First-principles data

PET-OMAD-S (machine-learned potential) run on GeSiO4 in P2/c, +1% biaxial strain in the (001) plane finished: strain energy per atom = 2.656 meV/atom, avg. in-plane stress (+ = tension) = 4.930 GPa
PBE run on sodium manganese fluoride (NaMnF4) in No. 14, collinear AFM, moments changing sign from one (001) plane to the next finished: total magnetic moment per atom = 0.00 μB/atom
PET-MAD-S 1.6 (machine-learned potential) run on tin silicide (SnSi5) in No. 156 finished: atomic volume = 22.4 Å^3/atom
PBE run on Cu2PtNi in P3m1 finished: atomic volume = 12.9 Å^3/atom